DFT results

Ba2STe (P4/mmm, tetragonal) | MS2 | relative energy E_rel (reference: R-3m structure) 60.07 meV atom⁻¹
Mg2SSe (I-42d) | LDA | relative energy E_rel (reference: R-3m structure) 61.06 meV atom⁻¹
Y2C (P-3m1, trigonal) | HISS (remark: doubtful: it includes the strain energy of another functional's geometry) | relative energy E_rel (reference: R-3m structure) 46.04 meV atom⁻¹
Bi2Se2Te (Immm, orthorhombic) | r2SCAN+D3(BJ) | relative energy E_rel (reference: R-3m structure) 67.68 meV atom⁻¹
MgCdO2 (R3m, rhombohedral) | SCAN | relative energy E_rel (reference: R-3m structure) 92.95 meV atom⁻¹
BSe (Fm-3m) | RPA@r2SCAN | relative energy E_rel (reference: R-3m structure) 1189 meV atom⁻¹
CaMgSe2 (R3m, rhombohedral) | LDA | relative energy E_rel (reference: R-3m structure) 71.88 meV atom⁻¹ | directionally averaged hole effective mass (harmonic mean) 0.365 m₀
ScAuS2 (R3m, rhombohedral) | PET-MAD-S 1.6 (machine-learned potential) | relative energy E_rel (reference: R-3m structure) 131.7 meV atom⁻¹